DFT results

With r2SCAN+rVV10, we obtain for the etch step (*Ge)(*GeF)(*Si)SiF + HF(g) → (*Ge)(*GeF)SiF2 + *SiH (HF breaking the Si-Si back bond) on Si0.5Ge0.5(100)-(2×1), with one F on each dimer atom (at the Si that starts bonded to F at 1.59, Si at 2.35, Ge at 2.39 and Ge at 2.47 Å, whose 2.35 Å bond breaks, 1.22 nm² cell) (remark: this method missed its lab check on barriers; one random arrangement of the alloy) an activation energy Ea with respect to the adsorbed reactant state of 1.65 eV, an E(TS) − E(separated reactants) of 1.06 eV and a back-reaction barrier of 1.99 eV.